Simulation summary

Crystal & Symmetry & Theory & Result \\
\hline
In4Al2As5N & Cm & DFT (PBE) & energy of mixing from In2AlN3 and In2AlAs3 in the Cmc21 structure 54.12 meV/atom \\
TiPtSi₂ & Pm & DFT (PBEsol) & lattice constant a 5.592 Å; lattice constant b 3.375 Å; lattice constant c 12.85 Å \\